cubic WMn4Ru (space group F-43m, #216), substitutional hafnium impurity at the tungsten site, 1 of 4 replaced
functional: r2SCAN meta-GGA
a-axis lattice constant: 6.604 Å
doped-site bond distance d_avg, averaged over the 16 nearest neighbours: 2.813 Å
relative change in volume per atom: 1.572 %

Ta2NbW3Mo6 (space group Immm), (001) surface, 6.7 Å film
functional: HSEsol
remark: doubtful: it includes the strain energy of another functional's geometry
surface energy: 3.68 J m⁻²

tetragonal BaMgO2 (100) (space group P4/nmm, #129), d_slab = 9.8 Å
functional: HISS
valence band maximum below the vacuum level: 5.32 eV

orthorhombic Mn4Co3Ni (space group Fmm2, #42)
functional: HSE06 hybrid DFT
theoretical energy gap: 0.00 eV

Mo2SSe2Te (space group Cm), sheet, 1 layer
functional: DFT (PBEsol)
theoretical lowest direct bandgap: 1.416 eV

tetragonal RuRh2 (001) (space group I4/mmm, #139), d_slab = 17.0 Å
functional: DFT-LDA
workfunction: 5.22 eV

tetragonal Ta2RuPt (space group I4/mmm, #139), neutral tantalum vacancy, 32-atom supercell, referenced to the pure elements
functional: DFT (PBEsol)
E_form: 2.67 eV

orthorhombic Sn3SiSe6O2 (space group C222, #21)
functional: DFT (PBEsol)
cell volume per atom: 20.9 A^3/atom